Simulation summary

formula & space group & case & theory & result \\
\hline
ZnMgSeS & P3m1 & - & r²SCAN+rVV10 & magnetic moment 0.00 μB per atom \\
UHgO$_4$ & Cmmm & - & r²SCAN+rVV10 & formation energy -2.31 eV per atom \\
CaCs$_3$Cl$_5$ & I4/mcm & - & HSE06 & calculated band gap 5.51 eV \\
post-anneal Si (20 nm layer with [P] = 1×10²¹ cm⁻³, substrate [B] = 1×10¹⁸ cm⁻³, T = 1250 °C, t = 0.0054 s, interstitial concentration multiplier 0.6) & - & - & PBEsol & drive-in 8.46 nm; sheet resistance 203 Ω/sq; slope at the junction 0.896 nm/decade; active dopant at the surface 42.6 10¹⁹ cm⁻³ \\
LaCuC & P42/mmc & compare: mixture & PBEsol against the same mixture & energy in PBEsol above the mixture of its competing phases 111 meV per atom \\
RhYSb(100) & F$\bar{4}$3m & - & r2SCAN & work function 3.75 eV \\
BeHg$_2$BaS$_4$ & I222 & - & r²SCAN+rVV10 & volume 23.3 Å³ per atom \\
AlSb containing 10^19 Zn atoms/cm³, grown at 800 °C and anion richness 0.5 (0 = anion-poor, 1 = anion-rich) & - & - & HSE (33% exact exchange) with PBEsol spin-orbit shift & acceptor level 0.0337 eV \\